formula	functional	activation barrier from the adsorbed reactant [eV]
elementary step CH3C(CH2)(CH3)N* + * → CH3C(CH3)N* + CH2* on Mo(110)	RPBE//rev-vdW-DF2	0.59